K2Cr2O7 (P-1): calculated and measured properties

Density: experiment: 2.69 g/cm³ (lopezite, synthetic); 2.676 g/cm³ (triclinic, 298 K); 2.692 g/cm³ | calculated: r2SCAN meta-GGA 2.71 g/cm³